DFT results

| crystal | space group | case | functional | remark | result | experiment |
|---|---|---|---|---|---|---|
| germanium selenide | P63/mmc, #194 | at 2 GPa | r2SCAN | - | near-Fermi-level density of states (DOS, window half-width ≈ 0.2 eV) 0.139 states/eV per atom; mean Fermi velocity ⟨vF⟩ 6.335 10⁵ m/s | - |
| ordered In0.125Ga0.875Te0.375Se0.625 | P3m1, #156 | -1.5% biaxial strain in the (0001) plane | HSE06+D3 | - | volume 27.1 Å³/atom | - |
| Cd2PbSe4Zn | P1, #1 | P1 order with 54% unlike pairs | HSE06 | - | ΔEf -0.66 eV per atom | - |
| Mn2SnGe | I4mm | +2% biaxial strain in the (001) plane | r2SCAN | - | a 2.933 angstrom; c 14.20 angstrom; calculated density 8.185 g/cm3; average nearest-neighbor distance 2.525 angstrom; smallest first-neighbour distance of manganese 2.471 angstrom; largest Mn–ligand distance in the first coordination shell 2.933 angstrom | - |
| chalcopyrite LiInTe2 | I-42d | - | r2SCAN+D3(BJ)-ATM | - | calculated band-gap energy 1.96 eV | band gap = 1.46 eV (chalcopyrite) |
| BaBi2HfO6 | R3, #146 | - | LDA | - | calculated Eg (direct) 3.028 eV | - |
| BaRhO6I | P312 | at 10 GPa | LDA | - | hole effective mass (harmonic mean over directions) 3.734 m0 | - |
| AgBa2O6Sb | I4/m, #87 | -2.4% uniaxial strain along [001] | HSE06 | - | elastic strain energy 2.386 meV per atom; uniaxial tensile stress (negative in compression) -2.220 GPa | - |
| SeSn3Te4Zn2 | R3m, #160 | - | PET-MAD-S 1.6 (machine-learned potential) | doubtful: it relaxed to a cell whose proportions differ from the given one's by over 8% | volume 31.3 Å³/atom | - |
| B2CLa | R-3m, #166 | - | HSE06 | - | ΔEf -0.47 eV per atom | - |
| HfO6Pd2 | P-31m, #162 | - | HSE06 | - | volume 11.0 Å³/atom | - |
| Nb8Mn | I4/mmm | - | r2SCAN | - | near-Fermi-level density of states (DOS, window half-width ≈ 0.2 eV) 1.143 states/eV per atom | - |